Simulation summary

## orthorhombic LaGaO3 (Imma, No. 74)
DFT (LDA) results
remark: doubtful: it includes the strain energy of another functional's geometry
energy per atom referenced to the R-3c structure: -0.62 meV atom⁻¹